{"formula": "amorphous InGaZnO4 (cooled at 3 K/ps)", "case": "In atom (bonded to 6 O at 2.06 to 2.36 Å), defect-free, quenched sample 3", "xc": "LAK on r²SCAN geometries", "remark": "such values missed their lab check, which had only other elements; a learned potential made the glass; the sign means little, as η is near 1", "nuclear quadrupole interaction constant C_Q(¹¹⁵In) [MHz]": 160}